Simulation summary

reaction NiCp2* → Ni(Cp)* + (Cp)* on Ni/Si-terminated NiSi(111) precovered with 1.9 (Cp) per nm², 1.54 nm² cell / rev-vdW-DF2 (remark: DFT didn't follow the whole path) / Ni-C distance in the transition state (breaking bond) 2.63 Å / magnitude of the transition state's imaginary frequency (rigid slab) 104 cm-1 / net Bader charge on the adsorbate in the transition state -1.73 e / zero-point correction to the forward barrier -0.09 eV
reaction Ni(Cp)* → Ni* + (Cp)* on Al/Ni-terminated NiAl(110) precovered with 2.4 Ni(Cp) per nm², 1.64 nm² cell / rev-vdW-DF2 (remark: the barrier may be too high, as the path starts above the reactants' lowest state; the saddle has no imaginary mode on a rigid slab; a lower path may have been missed; DFT didn't follow the whole path) / Ni-C distance in the transition state (breaking bond) 2.09 Å / net Bader charge on the adsorbate in the transition state -0.83 e / zero-point correction to the forward barrier -0.08 eV